{"formula": "Sc2RuIr", "sg": "#225", "case": "(110)-oriented surface, 4.5 Å thin film", "xc": "DFT-PBEsol", "calculated electronic band gap [eV]": 0.00}
{"formula": "Al2B3P4As", "sg": "R3m", "case": "(11-20) surface, 6.9 Å film", "xc": "DFT-HSE06", "calculated electronic band gap [eV]": 1.50}
{"formula": "Ge3Se2Te", "sg": "#11", "case": "(010)-oriented surface, 8.1 Å thin film", "xc": "DFT (LDA)", "calculated electronic band gap [eV]": 0.50}
{"formula": "YScAuAg", "sg": "#216", "xc": "DFT-HSE06", "calculated electronic band gap [eV]": 0.00}
{"formula": "HfNb2Si2", "sg": "#127", "case": "(100)-oriented surface, 6.8 Å thin film", "xc": "r²SCAN+SOC", "calculated electronic band gap [eV]": 0.00}
{"formula": "MgY2Te4", "sg": "C2/m", "case": "(010) surface, 6.4 Å film", "xc": "DFT-HSE06", "calculated electronic band gap [eV]": 2.06}
{"formula": "BaPdSi3", "sg": "#107", "case": "(100)-oriented surface, 4.4 Å thin film", "xc": "DFT-HSE06", "calculated electronic band gap [eV]": 0.00}
{"formula": "Cd2Zn4STeSe4", "sg": "#8", "xc": "GW (G0W0@r²SCAN)", "calculated electronic band gap [eV]": 1.79}
{"formula": "Co3Pt", "sg": "#139", "case": "(100)-oriented surface, 3.6 Å thin film", "xc": "HSEsol", "calculated electronic band gap [eV]": 0.00}
{"formula": "VMo2C2", "sg": "R-3m", "case": "(11-20) surface, 8.9 Å film", "xc": "DFT-PBEsol", "calculated electronic band gap [eV]": 0.00}
{"formula": "KZnP", "sg": "#194", "case": "(11-20)-oriented surface, 4.0 Å thin film", "xc": "DFT-r2SCAN", "calculated electronic band gap [eV]": 1.78}
{"formula": "VCr2", "sg": "I4/mmm", "case": "(001) surface, 4.3 Å film", "xc": "DFT-PBEsol", "remark": "doubtful", "calculated electronic band gap [eV]": 0.00}
{"formula": "Ca4MgTe4S", "sg": "#71", "xc": "SCAN", "calculated electronic band gap [eV]": 2.10}
{"formula": "L12 MnNi3", "sg": "Pm-3m", "case": "(311) surface, 5.3 Å film", "xc": "HISS", "calculated electronic band gap [eV]": 0.00, "observed": "bulk MnNi3 (ordered fcc, Pm-3m): band gap 0 eV (metallic, no gap)"}
{"formula": "Sc2MnRh3", "sg": "Cmmm", "xc": "DFT (LDA)", "calculated electronic band gap [eV]": 0.00}
{"formula": "FeRh2Al8", "case": "(001)-cut slab, slab thickness of about 11 Å, indexed in the ordered cell, Al atoms nearest the surface replaced with Ga", "xc": "HISS", "calculated electronic band gap [eV]": 0.00}
{"formula": "Al2AsSb", "sg": "#38", "case": "(110)-oriented surface, 7.7 Å thin film", "xc": "N12-SX", "calculated electronic band gap [eV]": 0.00}
{"formula": "Ag2InSbSe4", "sg": "#39", "xc": "evGW0@r²SCAN", "calculated electronic band gap [eV]": 1.93}
{"formula": "copper(II) hexafluorozirconate (CuZrF6)", "sg": "#12", "xc": "mBEEF", "calculated electronic band gap [eV]": 1.13}
{"formula": "Nb2CrMn3Ru6", "sg": "C2/m", "xc": "DFT-HSE06", "calculated electronic band gap [eV]": 0.00}
{"formula": "La4H3FCl8", "sg": "#44", "xc": "HSE06+D3", "calculated electronic band gap [eV]": 5.57}
{"formula": "Ni2AuCu", "sg": "#99", "xc": "HSEsol", "calculated electronic band gap [eV]": 0.00}
{"formula": "Sc3Se", "case": "(001)-cut slab, approximately 8 Å thick, with Al on the outermost Sc sites", "xc": "DFT-r2SCAN", "calculated electronic band gap [eV]": 0.00}
{"formula": "strontium pyrophosphate (Sr2P2O7)", "sg": "#12", "case": "(110)-oriented surface, 11.4 Å thin film", "xc": "DFT-HSE06", "calculated electronic band gap [eV]": 5.65}